{"formula": "InGaNAs", "sg": "R3m", "xc": "GGA-PBEsol", "formation energy [eV per atom]": 0.17}
{"formula": "vacancy-ordered double perovskite rubidium hafnium chloride", "sg": "Fm-3m", "xc": "GGA-PBEsol", "remark": "doubtful: it includes the strain energy of another functional's geometry", "formation energy [eV per atom]": -2.05}
{"formula": "Cl3 K6 N1", "sg": "Fm-3m", "xc": "PBE+D3", "remark": "doubtful: it includes the strain energy of another functional's geometry", "formation energy [eV per atom]": -1.10}
{"formula": "Hf1 Si2 Ti1", "sg": "Pmmm", "xc": "DFT-LDA", "formation energy [eV per atom]": -0.56}
{"formula": "Mg4HfSiO8", "sg": "C2/m", "xc": "GGA-PBEsol", "remark": "doubtful: it includes the strain energy of another functional's geometry", "formation energy [eV per atom]": -2.88}
{"formula": "F3 N3 Re2", "sg": "C2", "xc": "r2SCAN+rVV10", "remark": "doubtful: it includes the strain energy of another functional's geometry", "formation energy [eV per atom]": -1.00}
{"formula": "Zr3HfO8", "sg": "Pmmm", "xc": "LAK", "remark": "doubtful: it includes the strain energy of another functional's geometry", "formation energy [eV per atom]": -3.78}
{"formula": "C3 Ge1 Si4", "sg": "P3m1", "xc": "rVV10", "formation energy [eV per atom]": 0.05}
{"formula": "C4 Nb3 Ti3", "sg": "P-3m1", "xc": "GGA-PBE", "remark": "doubtful: it includes the strain energy of another functional's geometry", "formation energy [eV per atom]": -0.58}
{"formula": "Al3 N8 V3", "sg": "Pm", "xc": "r²SCAN", "remark": "doubtful: it includes the strain energy of another functional's geometry", "formation energy [eV per atom]": -1.00}
{"formula": "BaCaZr2O6", "sg": "P4/mmm", "xc": "r²SCAN", "formation energy [eV per atom]": -3.55}
{"formula": "Ag3SBr", "sg": "Fmm2", "xc": "GGA-PBEsol", "formation energy [eV per atom]": -0.16}
{"formula": "Fe1 Ni1", "sg": "Pm-3m", "xc": "SevenNet-l3i5 (machine-learned potential)", "formation energy [eV per atom]": -0.05}
{"formula": "fluorite-type nickel disilicide", "xc": "PET-OMat-S (machine-learned potential)", "formation energy [eV per atom]": -0.35, "measured": "formation enthalpy -86.5 kJ/mol (298 K)"}
{"formula": "LaFeLu2O6", "sg": "Amm2", "xc": "SCAN", "remark": "doubtful: it includes the strain energy of another functional's geometry", "formation energy [eV per atom]": -3.24}
{"formula": "Ca3 F8 Fe1", "sg": "Cmcm", "xc": "PBE+U", "formation energy [eV per atom]": -3.81}
{"formula": "Ge2 O6 S1 Se1", "sg": "Pm", "xc": "GGA-PBEsol", "formation energy [eV per atom]": -1.06}
{"formula": "zirconium silicate", "sg": "R-3m", "xc": "MACE-MPA-0 (machine-learned potential)", "formation energy [eV per atom]": -2.58, "measured": "ZrSiO4 (zircon, I41/amd): formation enthalpy -2031.5 kJ/mol, or -3.5092 eV/atom (298 K)"}
{"formula": "In6TeO12", "sg": "R-3", "xc": "GGA-PBEsol", "formation energy [eV per atom]": -1.58}
{"formula": "S1 Se1 Sn4 Te2", "sg": "P2/m", "xc": "GGA-PBE", "formation energy [eV per atom]": -0.34}
{"formula": "Ag2 Ga1 Mn3 O8", "sg": "P2/c", "xc": "PBE+U", "formation energy [eV per atom]": -1.58}
{"formula": "HfZrTi2O8", "sg": "P2", "xc": "r²SCAN", "remark": "doubtful: it includes the strain energy of another functional's geometry", "formation energy [eV per atom]": -3.56}
{"formula": "C15b HfNi5", "xc": "DFT-LDA", "formation energy [eV per atom]": -0.37}
{"formula": "Pt4Ge3", "sg": "C2/m", "xc": "PW91", "remark": "doubtful: it includes the strain energy of another functional's geometry", "formation energy [eV per atom]": -0.24}
{"formula": "Hf1 Mo2 N4 Zr1", "sg": "Pmm2", "xc": "SevenNet-0 (machine-learned potential)", "formation energy [eV per atom]": -0.95}
{"formula": "Fe4Co3Ni", "sg": "P4/mmm", "xc": "GGA-PBE", "formation energy [eV per atom]": -0.02}
{"formula": "hafnium silicate", "sg": "Pmn2_1", "xc": "MACE-MPA-0 (machine-learned potential)", "formation energy [eV per atom]": -3.10, "measured": "HfSiO4 (hafnon (zircon structure), I41/amd): formation enthalpy -2050.6 kJ/mol, or -3.5422 eV/atom (298 K, drop solution calorimetry)"}
{"formula": "HfZr2NbO8", "sg": "I-4", "xc": "GGA-PBE", "formation energy [eV per atom]": -3.16}
{"formula": "Pb2SnHfO6", "sg": "P4/mmm", "xc": "SCAN", "remark": "doubtful: it includes the strain energy of another functional's geometry", "formation energy [eV per atom]": -2.16}
{"formula": "C3 Hf2 Ti1", "sg": "I4/mmm", "xc": "r2SCAN+SOC", "formation energy [eV per atom]": -1.06}
{"formula": "Ge3 Si4 Sn1", "sg": "P3m1", "xc": "GGA-PBE", "remark": "doubtful: it includes the strain energy of another functional's geometry", "formation energy [eV per atom]": 0.09}
{"formula": "Mo3 Te8 W1", "sg": "P-6m2", "xc": "rVV10", "formation energy [eV per atom]": -0.13}